r2SCAN gives the P6₃mc phase of GaN with 1.39% of its gallium atoms replaced by boron (6.1×10²⁰ cm⁻³) (regularly spaced neutral dopants, constrained to the pristine r2SCAN cell) (remark: not checked against measurements) an average linear lattice expansion if the cell were free to relax of -0.262 %, a lattice strain parallel to c on releasing the cell constraint of -0.251 %, a basal-plane strain upon cell relaxation of -0.268 %, a lattice strain Δa/a0 normalised by the number of dopant atoms per unit volume of -4.30 Å3 and a calculated lattice-strain contribution to the doping-induced band gap change of 0.052 eV.
r2SCAN+rVV10//rev-vdW-DF2 gives the reaction Al(iPr-amd)(CH3)2* → Al(CH3)2* + iPr-amd* on Co(0001) (iPr-amd: N,N'-diisopropylacetamidinate) (remark: the same calculation in rev-vdW-DF2 missed its lab check; its magnetic state may differ from rev-vdW-DF2's; the barrier may be far too high, as the path may not begin at the reactant's lowest pose; only an estimate, as no saddle converged) an ETS − EIS, with the adsorbed reactant as initial state of 1.18 eV and a transition-state energy relative to the gas-phase reactant of -0.13 eV.
HSE06 gives a ruthenium atom occupying an aluminum lattice site (Ru_{Al}) in magnesium aluminum oxide spinel [Fd-3m] a Ru–O nearest-neighbour bond length for charge +2 of 1.93 Å, a Δr(Ru) from the lattice site, q = +2 of 0.00 Å, a Ru–O nearest-neighbour bond length for charge +1 of 1.95 Å, a Δr(Ru) from the lattice site, q = +1 of 0.01 Å, a Ru–O nearest-neighbour bond length for charge 0 of 2.03 Å and a Δr(Ru) from the lattice site, q = 0 of 0.01 Å.
one-shot HSE06 on r2SCAN+rVV10 orbitals and geometries predicts that a substrate-free ZrO2 film with a thickness of 8 cation layers, cut parallel to the (101) plane of the polar Pca21 crystal (c is the polar axis, O adatoms bound as peroxide, 1 per 37 Å² on each surface) (remark: this method missed its lab check; it may have no barrier to the lower form; only metastable; the k-mesh can miss a band edge) has an E_vac − E_VBM(bulk) at the positive polar surface of 6.58 eV and an ionisation potential from the bulk valence band maximum at the negatively polarised face of 9.46 eV.
ωB97M-V//ωB97X-D3(BJ) predicts that the homogeneous gas reaction in which RhH(PF3)3 oxidatively adds SiH2Cl2 to afford RhH(SiH2Cl)Cl(PF3)3 (remark: this method missed its lab check on transition metals' reaction enthalpies; the path may end in a higher isomer of the product) has a ΔrH(298 K) of -19.0 kJ/mol, a ΔG_rxn (100 °C, 1 bar) of 51.3 kJ/mol, a ΔG_rxn (200 °C, 1 bar) of 70.8 kJ/mol, a ΔG_rxn (300 °C, 1 bar) of 90.2 kJ/mol and a ΔG_rxn (400 °C, 1 bar) of 109.6 kJ/mol.
r2SCAN+rVV10 on rev-vdW-DF2 geometries predicts that an ordered monolayer of the amine C8H19N (R-NH2 → RNH2*, R = octyl) on bare (110)-oriented RuAl surface (3.99 molecules/nm², 1 per cell) (remark: not checked against measurements; r2SCAN+rVV10's magnetism here may be an artefact) has a reaction energy per molecule relative to the uncoated surface and gas-phase molecules (negative = favorable) of -1.75 eV and a φ (uncoated substrate) of 4.81 eV.
optB88-vdW//rev-vdW-DF2 predicts that the reaction Ni(CH2CHCH2)(Cp)* → Ni(CH2CHCH)(Cp)* + H* on Al/Ni-terminated NiAl(110) precovered with 22.4 Ni per nm² (slab cell with a surface area of 0.94 nm²) (remark: the same calculation in rev-vdW-DF2 missed its lab check on clean surfaces' barriers; the surface itself rearranges; the layer rearranges into a higher form than its reference, and a lower one may exist; the clean surface was searched harder than the layer; only an estimate, as no saddle converged; it binds differently on the clean surface) has a ΔETS relative to the clean surface (gas-phase reference for both) of -3.01 eV.
BEEF-vdW on rescaled rev-vdW-DF2 geometries predicts that outward diffusion of F at the Ir(111) surface (1.7 F atoms/nm², from its most stable site 2.15 to 4.3 Å deep to that on the surface) (remark: not checked against measurements; the saddle leads to a state with a displaced host atom; not the effective barrier, as the route passes a lower minimum that would trap the atom) has a saddle-point energy relative to the initial site, ZPE not included of 0.01 eV.